Within r²SCAN+rVV10, a 5-layer stack of MoSe2 in AbA CaC BcB CaC AbA stacking (sites lettered from the bottom, anions in capitals) (remark: not checked against measurements) is found to have an electrostatic potential offset of layer 2 relative to layer 1 (averaged over each layer's atoms, layers labelled from the bottom) of 55.6 mV, a net electron transfer from layer 1 to the overlying layer 2 of -1.57 ×10¹² cm⁻², an electrostatic potential offset of layer 3 relative to layer 2 (averaged over each layer's atoms, layers labelled from the bottom) of 48.2 mV, a net electron transfer from layer 2 to the overlying layer 3 of -1.53 ×10¹² cm⁻², an electrostatic potential offset of layer 4 relative to layer 3 (averaged over each layer's atoms, layers labelled from the bottom) of -48.2 mV and a net electron transfer from layer 3 to the overlying layer 4 of 1.53 ×10¹² cm⁻².
cubic SrTiO3 (Pm-3m) with Cl on 4.17% of the O sites (2.1×10²¹ cm⁻³) (periodic array of neutral dopants, at the undoped r2SCAN lattice, no spin-orbit coupling) was studied in r2SCAN meta-GGA (remark: not checked against measurements; forms that distort the whole host were lower; the Fermi level is uncertain), where its Fermi level relative to the conduction band minimum equals 0.199 eV.
Within DD-PBE0 on HSE06 geometries, H in an interstitial position paired with a S atom occupying an O lattice site in low quartz (silicon dioxide) (0 charge state, S = 1/2, symmetry close to C1) (remark: this charge is never the stable one) is found to have a combined contribution of all hydrogen atoms to the net spin magnetisation of 0.74 electrons, a combined contribution of all oxygen atoms to the net spin magnetisation of 0.10 electrons, a combined contribution of all sulfur atoms to the net spin magnetisation of 0.15 electrons and a combined contribution of all silicon atoms to the net spin magnetisation of 0.01 electrons.
Within r²SCAN with semicore states, a Zn atom (bonded to 4 O at 1.91 to 2.01 Å) (the lower in coupling of 2 such) in amorphous indium zinc oxide with an atomic In:Zn ratio of 1:5 (quenched structure 3, no defects) (remark: such values missed their lab check; a learned potential made the glass) is found to have a ⁶⁷Zn quadrupole coupling constant (C_Q) of 17.0 MHz.